Simulation summary

Q: What does DFT (r2SCAN) give for dhcp FeH?
A: The formation energy is 0.07 eV/atom.

Task: estimate the r2SCAN+rVV10 result for MoTeSe in #8.
Answer: magnetic moment 0.00 μB/atom

Q: What does DFT (r2SCAN) give for NbCu3O4 in #13?
A: The formation energy is -1.43 eV/atom.

Task: estimate the DFT (r2SCAN) result for RuScCaSrO6 in #4.
Answer: largest atomic moment 1.54 μB, magnetisation 0.00 T and lead of parallel spins over the best other order -47 meV per magnetic atom